r2SCAN meta-GGA predicts that Co-for-Ni substitution at the CSL interface of NiAl(110) and 3C-SiC(111) (Si-terminated) (minimum-energy site, areal solute density 1/1.16 nm⁻², commensurate 10:14 surface cells, θ = 10.9°, ε(SiC) = 1.4%, -0.6%) (remark: an idealized interface, with no sites tried inside the SiC) has a site volume of the Co solute from Voronoi tessellation of 12.9 Å^3.